Simulation summary

Compound; Symmetry; System; Method; Remark; Surface energy γ [J/m^2]
Cd5S2Se2Te; Cm; (010) face, 4.3 Å film; GGA-PBEsol; -; 0.3
Nb2CN; Cmc21; (110) surface, 8.2 Å film; r²SCAN; -; 2.7
NaHF2; Pnnm; (001) face, 5.2 Å film; GGA-PBEsol; -; 0.3
AgAs2; P21/c; (001) surface, 11.6 Å film; HSE; doubtful: it includes the strain energy of another functional's geometry; 0.8
LiSeAsS; Cm; (010) face, 13.2 Å film; PET-OMat-S+D3(BJ) (machine-learned potential); -; 0.4
Rh2Au3Zn4; P-3m1; (10-10) face, 3.7 Å film; vdW-DF3-opt1; doubtful: it includes the strain energy of another functional's geometry; 1.5
YMnFeGe2; I-4m2; (100) face, 7.8 Å film; r²SCAN; -; 1.6
CrRu3; Imm2; (100) face, 5.3 Å film; r2SCAN+rVV10; doubtful: it includes the strain energy of another functional's geometry; 3.7